## Co₇Ni₂Cu in P3m1
CHGNet 0.3.0 (machine-learned potential) results
average volume per atom: 11 Å3/atom